First-principles data

PET-OMat-S (machine-learned potential) run on NiCu₂ (Cmcm) finished: volume per atom = 11.4 A^3/atom